splitting of surface-bound Rh(CH3C(CH2)CH3)Cl2 into RhCl2 and CH3C(CH2)CH3 adsorbates on the aluminum/rhodium-terminated (110) face of RhAl by r²SCAN+rVV10//rev-vdW-DF2 (remark: the same calculation in rev-vdW-DF2 missed its lab check; no saddle, as the path falls straight to the products) → energy of the highest point on the proposed path relative to the adsorbed reactant 0.49 eV
gas-phase reaction RuCp(allyl)(CO) + H2 → RuCpH(CO) + propene by PBE0-D3(BJ) (remark: not checked against measurements) → reaction enthalpy at 298 K 130.1 kJ/mol, entropy change of the reaction at 298 K and 1 bar 86 J/(mol K)
tetragonal rutile SnO2, sodium-on-tin substitution (Na_Sn) by DFT-r2SCAN → Bader charge on Na for defect charge state q = 0 0.86 e, Bader charge on Na for defect charge state q = -1 0.87 e, Bader charge on Na for defect charge state q = -3 0.87 e
β-ZrF4(-111), reaction Zr* + 4 F* + 3 HBr(g) → Zr vacancy + ZrFBr3(g) + 3 HF(g) at a top Zr atom (originally bonded to 6 F), 1.80 nm² cell by rev-vdW-DF2//r²SCAN+rVV10 (remark: r2SCAN+rVV10 missed its lab check on which materials etch) → net reaction energy per atom removed 2.68 eV
reaction cyclo[CH2CH2CH2CH2CH2]* → cyclo[CH2CH2CH2CH2CH]* + H* on Si-terminated TiSi(210) (axes b < c < a) by optB88-vdW//rev-vdW-DF2 (remark: not checked against measurements) → reaction energy E_rxn, non-interacting separate adsorbates 0.47 eV
Rh interstitial in a-W2C, relaxed from the largest voids, mean over sites by DFT-r2SCAN (remark: a learned potential made the glass) → net atomic charge of Rh at its resting site from Bader analysis -0.38 e, QTAIM atomic volume of Rh at the equilibrium position 14.5 Å3, on-site magnetic moment of rhodium in its relaxed configuration 0.0 Bohr magnetons, shortest Rh–X distance (X = any atom), relaxed geometry 2.09 angstrom
Al/Nb co-substituted Pca2₁ Hf0.5Zr0.5O2 (Al on 12.5% of cation sites, Nb on 12.5% of cation sites), stress-free, one quasi-random Hf12Zr12Al4Nb4O64 cell, single domain, axis 1 the long one and 3 along the polarization as counted from fluorite by DFT-PBEsol (remark: not checked against measurements; uncertain, as one strain is very soft; functionals disagree widely) → piezoelectric coefficient d33 -4.7 pm/V
amorphous InGaZnO4, O atom (bonded to 1 In and 3 Zn at 2.01 to 2.30 Å), defect-free, quenched sample 7 by r²SCAN with semicore states (remark: such values missed their lab check; a learned potential made the glass) → ¹⁷O quadrupolar coupling constant C_Q 2.94 MHz